Computed values

Crystal	Case	Method	Remark	Result
surface-bound SiF on the mixed Co/Si-terminated (110) plane of CoSi2	surface cell area 1.21 nm²	rev-vdW-DF2	not checked against measurements	average formation energy per adsorbate at a coverage of 0.8 nm⁻², relative to gas-phase HF, SiH4 and H2 -1.99 eV; average formation energy per adsorbate at a coverage of 2.5 nm⁻², relative to gas-phase HF, SiH4 and H2 -1.90 eV; average formation energy per adsorbate at a coverage of 4.9 nm⁻², relative to gas-phase HF, SiH4 and H2 -1.86 eV; average formation energy per adsorbate at a coverage of 7.4 nm⁻², relative to gas-phase HF, SiH4 and H2 -1.86 eV; average formation energy per adsorbate at a coverage of 9.9 nm⁻², relative to gas-phase HF, SiH4 and H2 -1.81 eV; average formation energy per adsorbate at a coverage of 10.7 nm⁻², relative to gas-phase HF, SiH4 and H2 -1.70 eV
surface-bound CHC on the mixed Al/Ir-terminated (110) plane of IrAl	surface cell area 1.02 nm²	RPBE//rev-vdW-DF2	not checked against measurements	E_form per adsorbate (mean, 6.8 nm⁻², reference states CH4(g), H2(g)) 4.04 eV; E_form per adsorbate (mean, 7.8 nm⁻², reference states CH4(g), H2(g)) 4.15 eV; E_form per adsorbate (mean, 8.8 nm⁻², reference states CH4(g), H2(g)) 4.33 eV; E_form per adsorbate (mean, 9.8 nm⁻², reference states CH4(g), H2(g)) 4.50 eV
an adlayer of NH on Ru(10-11)	0.93 nm² cell	optB88-vdW//rev-vdW-DF2	at best metastable in rev-vdW-DF2; lies above a mixture of thinner and denser layers in rev-vdW-DF2	E_form per adsorbate (mean, 14.0 nm⁻², reference states NH3(g), H2(g)) 0.08 eV
atomic P adlayer on Si-terminated tetragonal MoSi2(112)	surface cell area 1.24 nm²	RPBE//rev-vdW-DF2	not checked against measurements; the surface itself rearranges; at best metastable in rev-vdW-DF2; may be far too high, as forms that rebuild the surface were set aside	E_form per adsorbate (mean, 16.9 nm⁻², reference states PH3(g), H2(g)) 0.21 eV